Computed values

- Ba2TlPCl2 (space group P-6m2), (11-20) face, thickness t = 8.9 Å: GGA-PBEsol ionization potential 2.88 eV